Calculated properties

| Formula | Symmetry | Theory | Transverse speed of sound in a polycrystal [km/s] | Elastic Debye temperature [K] |
|---|---|---|---|---|
| Ga2AlLi3S6 | Cm | DFT-PBEsol | 2.222 | 287.4 |
| In6Au2AgNi3Pd3 | R3 | PET-OMat-S (machine-learned potential) | 1.696 | 214.6 |
| Pd3PtAu2Zn2 | I4mm | PET-OMat-S (machine-learned potential) | 1.703 | 229.2 |
| Zn3Mg3Ni4Sr2 | Cmmm | DFT-HSE06 | 2.469 | 309.5 |
| Hg2Zn3Se2Te3 | Imm2 | MACE-MPA-0 (machine-learned potential) | 1.656 | 177.9 |
| HfCaSr5O8 | Immm | DFT-PBEsol | 3.402 | 440.2 |
| AgLi3Sc4Se8 | I-4 | PET-OMat-S (machine-learned potential) | 2.358 | 282.1 |
| Rb5TlCl2Br4 | Cm | PET-OMat-S (machine-learned potential) | 1.370 | 132.3 |